With rev-vdW-DF2, we obtain for SnZrHfTe6 (space group P3m1, no. 156) a ΔHf of -0.60 eV per atom.
Calculations on TaAg3SSe3 (space group R3m, no. 160) with TM (remark: doubtful: it includes the strain energy of another functional's geometry) yield a ΔHf of -0.33 eV per atom.
With DFT-PBEsol, we obtain for RbKNaP (space group P63mc) a ΔHf of -0.26 eV per atom.
Calculations on HfGe5N8 (space group F-43m, no. 216) with PBEsol+SOC (remark: doubtful: it includes the strain energy of another functional's geometry) yield a ΔHf of -0.30 eV per atom.